Calculated properties

r2SCAN + spin-orbit coupling gives K3TaF8 (space group P63mc) a spin splitting of the valence band of 0.00 meV and a conduction-band spin splitting of 0.00 meV.
r2SCAN meta-GGA predicts that Ba2CuGa3Al4 (space group P-4m2) has an E_f of -0.4 eV/atom.
r2SCAN+rVV10 predicts that the 119Sn Mössbauer effect in Pb4SnSe5 (space group R-3m) has a tin isomer shift referenced to SnO2 or CaSnO3 of 3.78 mm/s, an electric quadrupole splitting at the tin nucleus of -0.02 mm/s, a zz component of the Sn electric-field-gradient tensor in its principal axis system of 0.29 ×10²¹ V/m² and an asymmetry parameter η of the Sn EFG tensor of 0.00.
r2SCAN meta-GGA predicts that Ca3YPt8 (space group R3m) has an avg. Bader charge (Ca) of 1.41 e, an avg. Bader charge (Y) of 1.82 e and an avg. Bader charge (Pt) of -0.75 e.
r2SCAN+rVV10 predicts that AgC5O3NH4S (space group C2) has a modulus of rigidity (G) of 8.2 GPa, a Young's modulus (Y) of 22.5 GPa, a Poisson's ratio of 0.38, a D_calc of 2.82 g/cc, a bulk modulus of 23.8 GPa and a universal anisotropic index of 7.1.
r2SCAN+rVV10 predicts that BaP2 (space group Pc) has an incompressibility of 38 GPa.
r2SCAN meta-GGA predicts that La6Cu6O17 (space group P312) has a modulus of rigidity (G) of 50.7 GPa, a Young's modulus (Y) of 135 GPa, a Poisson's ratio of 0.33, a D_calc of 6.10 g/cc, a bulk modulus of 129 GPa and a universal anisotropic index of 0.23.
r2SCAN meta-GGA gives Cu6Zn (space group R-3) a density of electronic states at εF of 0.29 per eV per atom.